Calculated properties

reaction Ru(cyclo[C(CH(CH3)2)CHCHC(CH2)CHCH])(tmm)* → Ru(tmm)* + cyclo[C(CH(CH3)2)CHCHC(CH2)CHCH]* on Ru(0001), tmm: trimethylenemethane
functional: harmonic transition-state theory on r2SCAN+rVV10//rev-vdW-DF2
remark: the same calculation in rev-vdW-DF2 missed its lab check on barriers; an adsorbate's ring lies on the surface, and has nearly left its metal; close to its periodic image, so may depend on the cell's size; the barrier may be too low, as DFT didn't follow the whole path
log10 of the forward rate constant in s⁻¹ (200 °C): 3.8
log10 of the forward rate constant in s⁻¹ (300 °C): 5.3
log10 of the forward rate constant in s⁻¹ (400 °C): 6.3

reaction Rh(MeCp)(chd)* → Rh(cyclo[CH2CHCHCHCHCH])(MeCp)* + H* on Rh(111) precovered with 1.3 (MeCp) per nm², 1.57 nm² cell, chd: 1,3-cyclohexadiene
functional: harmonic transition-state theory on r2SCAN+rVV10//rev-vdW-DF2
remark: the same calculation in rev-vdW-DF2 missed its lab check on clean surfaces' barriers; the slab's lower magnetic state isn't used; may be too fast, as any rise to the separated fragments isn't counted
log10 of the forward rate constant in s⁻¹ (200 °C): 6.9
log10 of the forward rate constant in s⁻¹ (300 °C): 7.9
log10 of the forward rate constant in s⁻¹ (400 °C): 8.6

the reaction Ir(cyclo[CCH2CH2CHCHCH2CH2CH])(Cp)* → Ir(Cp)* + cyclo[CCH2CH2CHCHCH2CH2CH]* on Ir(211)
functional: harmonic transition-state theory on RPBE//rev-vdW-DF2
remark: the barrier may be far too high, as the path may not begin at the reactant's lowest pose
log10 of the forward rate constant in s⁻¹ (200 °C): 3.8
log10 of the forward rate constant in s⁻¹ (300 °C): 5.5
log10 of the forward rate constant in s⁻¹ (400 °C): 6.7
log10 of the backward rate constant in s⁻¹ (300 °C, per site at unit coverages): -4.6

reaction of Mo(acac)2* with H* to form Mo(acac)* and Hacac* on the Mo(111) surface, Hacac: acetylacetone (enol), acac: acetylacetonate
functional: harmonic transition-state theory on r2SCAN+rVV10//rev-vdW-DF2
remark: the same calculation in rev-vdW-DF2 missed its lab check on barriers; a much lower path may exist; only an estimate, as no saddle converged
log10 of the forward rate constant in s⁻¹ (200 °C, per site at unit coverages): -34.4
log10 of the forward rate constant in s⁻¹ (300 °C, per site at unit coverages): -26.2
log10 of the forward rate constant in s⁻¹ (400 °C, per site at unit coverages): -20.4
log10 of the backward rate constant in s⁻¹ (300 °C, per site at unit coverages): -16.7